First-principles data

Pt2PdMn (P4/mmm) was studied in r²SCAN, where its Bader volume averaged over Mn sites equals 9.9 Å^3, its Bader volume averaged over Pd sites equals 14.8 Å^3 and its Bader volume averaged over Pt sites equals 17.4 Å^3.

TiHf3N (Pm-3m) was studied in r²SCAN, where its Im ε_inter at ħω = 3 eV equals 13 and its Im ε_inter at ħω = 5 eV equals 9.2.

Al2Ni9Si (P4/mmm) was studied in r²SCAN (remark: metallic, and in good metals electrons carry most of the heat), where its bulk-to-shear modulus ratio equals 2.01, its longitudinal speed of sound equals 6.73 km s⁻¹, its transverse speed of sound equals 3.68 km s⁻¹, its v_m equals 4.10 km s⁻¹, its Θ_D equals 553 K and its glass limit of κ_lat equals 1.6 W m-1 K-1.

Within r2SCAN+rVV10, Bi3Sr5Br (P63/mcm) is found to have an E_above_hull of 0.0 meV per atom, a cohesion energy of 3.50 eV per atom, a ρ of 6.09 g/cc and a formation energy with SOC of -1.387 eV per atom.